Relaxed structures from a DFT study of the aqueous oxidation of the Ge-Si bond of Ge(SiH3)2(OH)-SiH3 (a cluster model of SiGe) by H2SO5; 3 further explicit waters, its parts already together, one-step oxidation

They can include metastable forms and fragments. Learned potentials proposed many of the starting structures.

The reactants' complex (1 Ge, 18 H, 9 O, 1 S and 3 Si atoms, singlet), relaxed in B3LYP-D4 in a continuum of water:
32
pbc="F F F"
O -1.026 -0.101 0.718
Ge -1.103 -1.681 -0.391
Si 1.141 -2.482 -0.736
Si -2.424 -3.092 1.033
Si -2.248 -0.883 -2.347
O 1.249 1.222 -1.868
O 1.691 0.603 -0.648
S 3.035 1.364 -0.042
O 3.154 0.609 1.198
O 2.671 2.763 0.131
O 4.101 1.152 -0.996
O -0.919 2.13 -0.58
O 0.291 3.722 1.168
O 0.792 -0.089 2.505
H -1.01 0.785 0.219
H 1.736 -1.928 -1.972
H 1.979 -2.198 0.45
H 0.995 -3.954 -0.889
H -1.705 -3.31 2.312
H -2.632 -4.391 0.346
H -3.732 -2.443 1.296
H -2.685 -2.08 -3.108
H -3.428 -0.085 -1.934
H -1.338 -0.059 -3.177
H 0.406 1.65 -1.548
H 1.65 0.173 2.102
H -1.737 2.489 -0.958
H -0.572 2.801 0.076
H 0.149 3.42 2.078
H 1.189 3.402 0.928
H 0.616 0.572 3.192
H -0.289 -0.081 1.441

The products' complex (1 Ge, 18 H, 9 O, 1 S and 3 Si atoms, singlet), relaxed in B3LYP-D4 in a continuum of water:
32
pbc="F F F"
O 1.207 -1.334 0.209
Ge 1.511 0.204 1.143
Si 1.254 -0.452 3.445
Si 3.397 1.366 0.211
Si -1.221 1.835 1.529
O 0.071 1.264 0.654
O -2.525 -0.997 -0.307
S -2.071 -2.365 -0.583
O -3.094 -3.372 -0.367
O -0.968 -2.704 0.507
O -1.419 -2.466 -1.896
O -0.129 1.345 -1.966
O -2.595 0.886 -2.251
O 0.789 -0.997 -2.488
H 1.305 -1.224 -0.765
H 0.934 0.754 4.244
H 0.159 -1.447 3.532
H 2.537 -1.044 3.891
H 4.625 0.569 0.442
H 3.152 1.54 -1.241
H 3.5 2.684 0.883
H -0.824 3.046 2.288
H -1.676 0.797 2.486
H -2.298 2.176 0.574
H 0.292 0.457 -2.251
H -0.01 -1.577 -2.406
H -1.153 1.23 -2.129
H -0.022 1.382 -0.963
H -2.674 0.189 -1.552
H -3.16 1.618 -1.956
H 1.235 -1.234 -3.316
H -0.129 -2.131 0.4

The products' complex (1 Ge, 18 H, 9 O, 1 S and 3 Si atoms, singlet), relaxed in B3LYP-D4 in a continuum of water:
32
pbc="F F F"
O -1.587 -0.283 0.5
Ge -1.069 -1.126 -1.118
Si -1.265 -3.476 -0.606
Si -2.174 0.105 -2.865
Si 2.117 -1.449 -0.876
O 0.691 -0.661 -1.191
O 2.426 2.655 0.881
S 1.911 2.043 2.248
O 2.856 2.537 3.233
O 0.543 2.54 2.452
O 1.938 0.583 2.089
O 0.867 2.115 -1.102
O -1.388 2.262 0.567
O -0.221 -0.978 2.489
H -1.569 0.746 0.51
H -2.667 -3.884 -0.85
H -0.332 -4.195 -1.505
H -0.888 -3.662 0.814
H -1.563 -0.332 -4.141
H -1.948 1.548 -2.626
H -3.616 -0.229 -2.822
H 1.984 -2.278 0.347
H 2.463 -2.333 -2.016
H 3.167 -0.422 -0.703
H -0.026 2.314 -0.751
H 0.071 -1.897 2.38
H 1.809 2.419 0.093
H 0.86 1.138 -1.215
H -0.76 2.431 1.314
H -2.183 2.791 0.739
H 0.597 -0.425 2.39
H -1.045 -0.598 1.343
